Si5Ge3SnC (Cm, no. 8) | TM (remark: doubtful: it includes the strain energy of another functional's geometry) | formation enthalpy: 0.22 eV atom⁻¹
YAuO2 (R-3m), (10-10) surface, 10.2 Å film | HISS | calculated energy gap: 0.00 eV
BaGa2O4 (barium gallate) (Ama2, no. 40), neutral Vac_{Ga}, supercell of 42 atoms | DFT-HSE06 | calculated max. energy gap near E_F: 2.038 eV | calculated HOMO-LUMO gap: 1.799 eV | net spin magnetic moment per cell: 1 Bohr magnetons | largest local magnetic moment (spin contribution): 0.782 Bohr magnetons
In4Al3P4As3 (P1, no. 1), neutral Vac_{As} (next to 3 Al and 1 In), 28-atom supercell, elemental reference states | PET-OMat-S (machine-learned potential) | formation energy: 3.27 eV
Y2IrGa (P4/mmm, no. 123), neutral Vac_{Ir}, supercell of 32 atoms | DFT-HSE06 | DOS within ~0.4 eV of E_F: 0.399 states/eV per atom
TiTaAl (P6_3/mmc, no. 194), (10-10) face, 11.8 Å thick film | PET-OMat-S (machine-learned potential) | E_surf: 2.21 J/m²
Mg2Ga2S5 (P-3m1, no. 164), free-standing 2D crystal, 1 layer thick | r2SCAN+D3(BJ) | calculated energy gap: 2.00 eV
ZnMoF6, Nb_{Mo} in a sheet, on 1 of 4 sublattice sites | HISS | ionisation energy: 6.30 eV